[PBEsol] silver gallium telluride (space group I-42d, No. 122), under +2.4% shear between [100] and [001] (remark: without LO-TO splitting): maximum zone-center phonon frequency (no LO-TO splitting) = 201 cm^-1
[MACE-MPA-0 (machine-learned potential)] BeHg₂MgTe₄ (space group I-4, No. 82) (remark: without LO-TO splitting): maximum zone-center phonon frequency (no LO-TO splitting) = 434 cm^-1
[SevenNet-l3i5 (machine-learned potential)] rubidium dibromoiodide (space group P6₃/mmc, No. 194) (remark: without LO-TO splitting): maximum zone-center phonon frequency (no LO-TO splitting) = 183 cm^-1
[r²SCAN] Cd6Se2TeS3 (space group P1) (remark: without LO-TO splitting): maximum zone-center phonon frequency (no LO-TO splitting) = 274 cm^-1